r2SCAN predicts that ZrTi2Ni9 intermetallic (R-3m) has an ε′(633 nm) of 10 and an imaginary permittivity ε″ at 633 nm of 43.
r2SCAN+rVV10 predicts that Sn5PTe4 (Imm2) has an ε′(633 nm) of -12 and an imaginary permittivity ε″ at 633 nm of 48.
r2SCAN predicts that Sn5As4S (I4/mmm) has an ε′(633 nm) of -3.2 and an imaginary permittivity ε″ at 633 nm of 43.
r2SCAN predicts that strontium palladium copper antimonide (Sr2Pd4CuSb3) (P-4m2) has an ε′(633 nm) of -3.3 and an imaginary permittivity ε″ at 633 nm of 13.
r2SCAN gives ScCu3Ga2 intermetallic (P63/mmc) an ε′(633 nm) of -7.0 and an imaginary permittivity ε″ at 633 nm of 19.
r2SCAN predicts that Mg6PdSb2 (P-62m) has an ε′(633 nm) of 3.3 and an imaginary permittivity ε″ at 633 nm of 19.
r2SCAN gives Cu2GeSiAs4 (I-4) an ε′(633 nm) of 3.1 and an imaginary permittivity ε″ at 633 nm of 5.0.
r2SCAN predicts that Ba2Sr2Au intermetallic (P4/mmm) has an ε′(633 nm) of -7.5 and an imaginary permittivity ε″ at 633 nm of 9.5.
r2SCAN predicts that calcium yttrium silicide (Ca3Y3Si4) (Amm2) has an ε′(633 nm) of 6.6 and an imaginary permittivity ε″ at 633 nm of 14.
r2SCAN predicts that La2Ni4BiSb3 (P-4m2) has an ε′(633 nm) of 1.9 and an imaginary permittivity ε″ at 633 nm of 16.
r2SCAN predicts that ZrPd2Zn3 intermetallic (P4mm) has an ε′(633 nm) of -6.8 and an imaginary permittivity ε″ at 633 nm of 12.
r2SCAN predicts that calcium yttrium gallium oxide (Ca2YGaO) (P4/mmm) has an ε′(633 nm) of 5.8 and an imaginary permittivity ε″ at 633 nm of 17.
r2SCAN gives hcp lithium metal (P63/mmc) an ε′(633 nm) of -12 and an imaginary permittivity ε″ at 633 nm of 1.8.
r2SCAN predicts that CaRuIrGa2 intermetallic (P4/nmm) has an ε′(633 nm) of -9.3 and an imaginary permittivity ε″ at 633 nm of 21.
r2SCAN gives yttrium scandium arsenide (Y2ScAs3) (P-3m1) an ε′(633 nm) of 8.5 and an imaginary permittivity ε″ at 633 nm of 11.
r2SCAN predicts that Ti3Nb2Mo intermetallic (P21/m) has an ε′(633 nm) of -5.2 and an imaginary permittivity ε″ at 633 nm of 18.
r2SCAN predicts that lanthanum platinum indium germanide (La3Pt4In2Ge2) (P-3m1) has an ε′(633 nm) of -4.2 and an imaginary permittivity ε″ at 633 nm of 14.
r2SCAN predicts that LaRu2SiP (I4mm) has an ε′(633 nm) of 8.1 and an imaginary permittivity ε″ at 633 nm of 13.
r2SCAN gives strontium zinc tin silicide (Sr2Zn4SnSi3) (P-4m2) an ε′(633 nm) of 14 and an imaginary permittivity ε″ at 633 nm of 18.
r2SCAN predicts that CoPd3 intermetallic (P4/mmm) has an ε′(633 nm) of -16 and an imaginary permittivity ε″ at 633 nm of 21.
r2SCAN gives ScMg2Au3 intermetallic (P-3m1) an ε′(633 nm) of -12 and an imaginary permittivity ε″ at 633 nm of 9.3.
r2SCAN+rVV10 gives barium gold oxide (Ba3AuO) (C2/m) an ε′(633 nm) of -2.0 and an imaginary permittivity ε″ at 633 nm of 7.8.
r2SCAN predicts that YAu6Ga intermetallic (C2/m) has an ε′(633 nm) of -14 and an imaginary permittivity ε″ at 633 nm of 20.
r2SCAN gives Sr2Ag3InGe4 (P-4m2) an ε′(633 nm) of 4.1 and an imaginary permittivity ε″ at 633 nm of 15.